DFT results

We ran DFT-r2SCAN on PdPt$_9$Cu$_2$ in P4/mmm and found that its volume-normalised absorption cross-section of a small spherical particle in water over 400–700 nm is 13 μm²/μm³ and its volume-normalised absorption cross-section of a small spherical particle in water over 700–1350 nm is 2.1 μm²/μm³. When Mg$_2$Pt$_9$In in P4/mmm is calculated with DFT-r2SCAN, the volume-normalised absorption cross-section of a small spherical particle in water over 400–700 nm is 13 μm²/μm³ and the volume-normalised absorption cross-section of a small spherical particle in water over 700–1350 nm is 4.5 μm²/μm³. We ran DFT-r2SCAN on YNiSi$_2$ in R$\bar{3}$m and found that its volume-normalised absorption cross-section of a small spherical particle in water over 400–700 nm is 13 μm²/μm³ and its volume-normalised absorption cross-section of a small spherical particle in water over 700–1350 nm is 7.3 μm²/μm³. When Y$_8$ZnAs$_3$Te$_4$ in R$\bar{3}$m is calculated with r²SCAN+rVV10, the volume-normalised absorption cross-section of a small spherical particle in water over 400–700 nm is 12 μm²/μm³ and the volume-normalised absorption cross-section of a small spherical particle in water over 700–1350 nm is 14 μm²/μm³. We ran DFT-r2SCAN on W$_2$Ga$_3$Al$_4$ in C2/m and found that its volume-normalised absorption cross-section of a small spherical particle in water over 400–700 nm is 6.9 μm²/μm³ and its volume-normalised absorption cross-section of a small spherical particle in water over 700–1350 nm is 3.7 μm²/μm³. When NbPtCu in P$\bar{6}$m2 is calculated with DFT-r2SCAN, the volume-normalised absorption cross-section of a small spherical particle in water over 400–700 nm is 10 μm²/μm³ and the volume-normalised absorption cross-section of a small spherical particle in water over 700–1350 nm is 5.3 μm²/μm³. We ran DFT-r2SCAN on Zr$_6$Zn$_{23}$ in Fm$\bar{3}$m and found that its volume-normalised absorption cross-section of a small spherical particle in water over 400–700 nm is 12 μm²/μm³ and its volume-normalised absorption cross-section of a small spherical particle in water over 700–1350 nm is 4.1 μm²/μm³. We ran DFT-r2SCAN on CoNiIr2 in C2/m and found that its volume-normalised absorption cross-section of a small spherical particle in water over 400–700 nm is 10 μm²/μm³ and its volume-normalised absorption cross-section of a small spherical particle in water over 700–1350 nm is 2.5 μm²/μm³. We ran DFT-r2SCAN on Pd2AuZn3 in P4/mmm and found that its volume-normalised absorption cross-section of a small spherical particle in water over 400–700 nm is 32 μm²/μm³ and its volume-normalised absorption cross-section of a small spherical particle in water over 700–1350 nm is 1.9 μm²/μm³. We ran DFT-r2SCAN on ScFeNiSi$_2$ in I$\bar{4}$m2 and found that its volume-normalised absorption cross-section of a small spherical particle in water over 400–700 nm is 18 μm²/μm³ and its volume-normalised absorption cross-section of a small spherical particle in water over 700–1350 nm is 6.9 μm²/μm³. When YIrBi in P-62m is calculated with DFT-r2SCAN, the volume-normalised absorption cross-section of a small spherical particle in water over 400–700 nm is 10 μm²/μm³ and the volume-normalised absorption cross-section of a small spherical particle in water over 700–1350 nm is 5.1 μm²/μm³. When Sn6TeSe2S3 in C2/m is calculated with r²SCAN+rVV10, the volume-normalised absorption cross-section of a small spherical particle in water over 400–700 nm is 10 μm²/μm³ and the volume-normalised absorption cross-section of a small spherical particle in water over 700–1350 nm is 2.3 μm²/μm³. We ran DFT-r2SCAN on TiMoN$_2$ in P4/mmm and found that its volume-normalised absorption cross-section of a small spherical particle in water over 400–700 nm is 29 μm²/μm³ and its volume-normalised absorption cross-section of a small spherical particle in water over 700–1350 nm is 2.3 μm²/μm³. We ran DFT-r2SCAN on Sc3Pt2Au in P4/mmm and found that its volume-normalised absorption cross-section of a small spherical particle in water over 400–700 nm is 31 μm²/μm³ and its volume-normalised absorption cross-section of a small spherical particle in water over 700–1350 nm is 5.5 μm²/μm³. When NiPdSi$_2$ in Pmc2$_1$ is calculated with DFT-r2SCAN, the volume-normalised absorption cross-section of a small spherical particle in water over 400–700 nm is 14 μm²/μm³ and the volume-normalised absorption cross-section of a small spherical particle in water over 700–1350 nm is 7.6 μm²/μm³. When Sr$_5$Ag$_3$ in I4/mcm is calculated with DFT-r2SCAN, the volume-normalised absorption cross-section of a small spherical particle in water over 400–700 nm is 52 μm²/μm³ and the volume-normalised absorption cross-section of a small spherical particle in water over 700–1350 nm is 5.7 μm²/μm³.